Computed values

Within r²SCAN, Cu2GaInSe4 (space group I-4) is found to have a calculated energy gap of 0.31 eV.
Within AM05, CoSb6Se2 (space group P-62m) is found to have a total density of states (TDOS) at EF of 0.690 states/eV per atom.
HfO6SnZn2 (space group R3) (-2.4% equibiaxial strain in (11-20)) was studied in GGA-PBEsol, where its c-axis lattice parameter equals 13.85 Å, its crystal density equals 7.857 g/cm^3, its mean NN distance equals 1.986 Å, its minimum distance from O to its nearest neighbors equals 1.963 Å, its maximum distance from O to its first-shell neighbors equals 2.338 Å and its out-of-plane strain normal to (11-20) equals 2.135 %.
SnGeO4 (space group Cmmm) (-1.2% uniaxial strain along [010]) was studied in GGA-PBEsol, where its maximum distance from Ge to its first-shell neighbors equals 1.941 Å and its mean transverse strain ε_trans equals 0.121 %.
Within SevenNet-0 (machine-learned potential), NbO6Ru2Sr (space group Fm-3m) is found to have a formation energy from the elements of -1.12 eV per atom.
C2TaZr (space group Pmm2) (-0.75% equibiaxial strain in (001)) was studied in GGA-PBEsol, where its cell volume per atom equals 11.6 A^3/atom.
CrMoN2 (space group P63/mmc) (+3.6% equibiaxial strain in (0001)) was studied in CHGNet 0.3.0 (machine-learned potential), where its cell volume per atom equals 9.5 A^3/atom.
AgAsClNi (space group R3m) (at a pressure of 10 GPa) was studied in GGA-PBEsol, where its mean density of states in a window of roughly ±0.2 eV centred on EF equals 0.528 states/eV per atom and its Fermi-surface average of vF equals 3.418 10⁵ m/s.
Mo3Al8 (space group C2/m) (-3% uniaxial strain along [010]) was studied in r²SCAN, where its maximum distance from Mo to its first-shell neighbors equals 3.023 Å and its mean transverse strain ε_trans equals 0.907 %.
Within HSE06@PBE, Al2Ga4P5Sb (space group Cm) (+1.6% biaxial strain in (010), no Poisson relaxation) is found to have a calculated energy gap of 1.19 eV.
CsCl-type RhZn was studied in PET-OMat-S (machine-learned potential), where its formation energy from the elements equals -0.37 eV per atom.
Within RPBE, MoGeSi (space group I4mm) (+2% biaxial strain in the (001) plane) (remark: doubtful) is found to have a mean density of states in a window of roughly ±0.2 eV centred on EF of 0.119 states/eV per atom.
CoRhAl2 (space group P4/mmm) was studied in DFT-LDA, where its cell volume per atom equals 12.0 A^3/atom.
Within WC, BiCoTi (space group F-43m) (keeping the ZrCoBi lattice) is found to have a magnetization M of 0.00 μB/atom.
cubic CNb (keeping the NbN lattice) was studied in PW91, where its mean density of states in a window of roughly ±0.2 eV centred on EF equals 0.367 states/eV per atom and its Fermi-surface average of vF equals 8.042 10⁵ m/s.
NbRu2Ti (space group P4/mmm) (under uniaxial strain of -0.75% in the [110] direction) was studied in r²SCAN, where its lowest ω_opt(Γ) (< 0 if imaginary) equals 140.7 cm⁻¹.
Within PET-OMAD-S (machine-learned potential), Mo2N3W (space group P-3m1) (+3% equibiaxial strain in (0001)) is found to have a cell volume per atom of 10.2 A^3/atom.
CeGa2Pd2 (space group P4/nmm) (+0.75% equibiaxial strain in (110)) was studied in PET-OMat-S (machine-learned potential), where its E_strain equals 0.154 meV atom⁻¹ and its avg. in-plane stress (+ = tension) equals 0.173 GPa.
MoO6Re (space group P21/m) (applied [001]–[010] shear of +6.75%) was studied in GGA-PBE, where its mean density of states in a window of roughly ±0.4 eV centred on EF equals 0.180 states/eV per atom, its E_strain equals 36.14 meV atom⁻¹ and its σ_shear equals 12.18 GPa.
Within GGA-PBE, Hf4CN3 (space group R-3m) (+2% uniaxial strain along [0001]) is found to have a mean density of states in a window of roughly ±0.2 eV centred on EF of 0.270 states/eV per atom.
Within GGA-PBE, Fe3Mn (space group C2/m) (+2% equibiaxial strain in (001)) (remark: doubtful) is found to have a mean density of states in a window of roughly ±0.2 eV centred on EF of 1.359 states/eV per atom, a Fermi-surface average of vF of 2.364 10⁵ m/s, a spin polarisation near the Fermi level of 6.28 %, a highest spin magnetic moment among all atomic sites of 2.065 Bohr magnetons, an E_strain of 7.604 meV atom⁻¹ and an avg. in-plane stress (+ = tension) of 4.989 GPa.
Within GGA-PBE, K2O7Si2Sr2 (space group P-3) (remark: doubtful) is found to have an orientationally averaged effective hole mass (harmonic average) of 4.956 m_0.
Within TPSS, O8TiV2W (space group Pm) (remark: doubtful: it includes the strain energy of another functional's geometry) is found to have a formation energy from the elements of -2.44 eV per atom.
Within MACE-MPA-0 (machine-learned potential), PbSrTi2O6 (space group I-42m) is found to have a formation energy from the elements of -2.88 eV per atom.